DFT results

MgAl2S4 (Pnma), Mg vacancy, in the growth that favours it most
functional: r2SCAN with HSE06 band edges
remark: further charges may be stable
formation energy (charge +4, Fermi level at VBM): -0.32 eV
formation energy (charge +3, Fermi level at VBM): 0.10 eV
formation energy (charge +2, Fermi level at VBM): 0.36 eV
formation energy (charge +1, Fermi level at VBM): 1.62 eV
formation energy (charge 0, Fermi level at VBM): 2.38 eV
formation energy (charge -1, Fermi level at VBM): 3.46 eV